DFT results

Q: What does DFT (r2SCAN) give for L12 Pt3Pb (Pm-3m) (wavelength: 633, thickness: 10)?
A: The minimum plasma energy over polarizations is 2.15 eV, the intermediate principal plasma energy normalized to the largest is 1, the reflectivity at 633 nm is 59 %, the negative of the ratio of the real to the imaginary part of the permittivity at 633 nm is 0.00, the lightness L* is 85 and the colour coordinate a* is -7.

Q: What does DFT (r2SCAN) give for Bi2ZnRh4Mg (P4/mmm)?
A: The D_calc is 11.55 g/cm³, the formation energy ΔEcp relative to the most competing phases is 121 meV/atom, the cohesive energy Ec is 3.92 eV/atom and the N(EF) is 0.27 per eV per atom.